Calculated properties

When In for Si in the film (site 10, with 4 Ti and 3 Si as neighbours) at a contact of amorphous Ti0.50Si0.50 on Si, wide sample 10 is calculated with HSE06 (VASP, unrelaxed, spin orbit: False), the segregation energy relative to the bulk is -1.91 eV and the change in electron barrier height (ΔΦ_B,n) is 0.009 eV. When phosphorus diffusion via Si³⁺-O-Si⁴⁺ across site 26 (Si-O-Si bond angle of 138°) in model B of the SiO2/Si(110) interface is calculated with r²SCAN (VASP, on a learned potential's structure), the formation energy referenced to the atom in crystalline Si is 4.71 eV. When sample 3 of the a-Ti0.33(Si,Ge)0.67/Si0.5Ge0.5 contact stack with Ga in place of Ge in the film (site 6, coordination shell of 3 Ti, 1 Ge and 2 Si) is calculated with r²SCAN (our DFT code, unrelaxed, k points: 4), the segregation energy relative to the bulk is -0.49 eV and the change in electron barrier height (ΔΦ_B,n) is 0.048 eV. When a jump of oxygen across the O-Si(IV)-O unit at site 1 (Si-O-Si angles of 109° and 131°) in model C of amorphous SiO2 is calculated with HSE06 (VASP, on relaxed structures, arrangements: 3, cutoff ev: 650, fock grid: Normal, force limit: 0.015), the E_mig is 2.09 eV. We ran LDA (CP2K, unrelaxed, basis: double-ζ polarised, grid ry: 600, mesh ang: 27, reach ang: 12, transmission mesh ang: 130) on a Σ11(332) grain boundary in Cu and found that its resistance-area product is 0.183 fΩ m². We ran r²SCAN (our DFT code, on VASP's structure, cutoff ev: 600) on silicon contacted by amorphous Co0.50Si0.50 (sample 2) with As in place of Si at site 2 of plane 4 (4 neighboring Si atoms) and found that its segregation energy relative to the bulk is -0.65 eV and its change in electron barrier height (ΔΦ_B,n) is -0.840 eV. We ran r²SCAN (our DFT code, on VASP's structure, k points: 4) on silicon contacted by amorphous Ti0.50Si0.50 (sample 15) with As in place of Si at site 4 of plane 3 (4 neighboring Si atoms) and found that its segregation energy relative to the bulk is -0.49 eV and its change in electron barrier height (ΔΦ_B,n) is -0.435 eV. When the Rh Σ5(210) grain boundary co-doped with one B atom in void 1 and one P atom in place of Rh at the roomy site is calculated with r²SCAN (VASP, on a learned potential's structure, coarse mesh), the per-defect segregation energy is -1.25 eV.